Calculated properties

compound & symmetry & theory & remark & net spin moment [μB/atom] \\
\hline
MnCu3N & P4/mmm & LDA & not the ground state & 0.62 \\